Calculated properties

With RPBE, we obtain for monoclinic Y2GeSiO7 (Cm) a calculated smallest direct gap of 4.581 eV.
Calculations on monoclinic ordered Ge0.5Sn0.5O2 (C2) with GW (G0W0@PBE) yield a calculated smallest direct gap of 4.538 eV.
Calculations on trigonal ordered MgS0.5Te0.5 (P3m1) (+1.2% (11-20) biaxial strain) with PBEsol0 yield a calculated smallest direct gap of 2.769 eV.
Calculations on tetragonal ordered AlAs0.5Sb0.5 (P-4m2) ([100] axis strained by -3%, remaining dimensions unchanged) with DFT-PBEsol yield a calculated smallest direct gap of 0.464 eV.
Calculations on CdZnSeTe (Pmm2) with hybrid DFT (HSE06) yield a calculated smallest direct gap of 1.280 eV.
With DFT-PBEsol, we obtain for Pb2TiSnO6 (Amm2) (remark: doubtful: the cell's symmetry or starting geometry may have kept it from a lower structure) a calculated smallest direct gap of 2.202 eV.
With SCAN, we obtain for tetragonal AlSiGeTaO8 (I-4m2) a calculated smallest direct gap of 4.698 eV.
With DFT (LDA), we obtain for hexagonal MoSSe (P-6m2) (-2.4% uniaxial strain parallel to [1-100]) a calculated smallest direct gap of 1.019 eV.